Simulation summary

RPBE predicts that Sn substituting for Si at the Σ11 (113)[1-10] symmetric tilt grain boundary in fluorite CoSi₂ (boundary loaded with 1.07 solute atoms per nm²) (remark: not checked against measurements) has an energy of segregation from the same kind of site in bulk CoSi₂ to the most stable site (negative if bound) of -0.86 eV.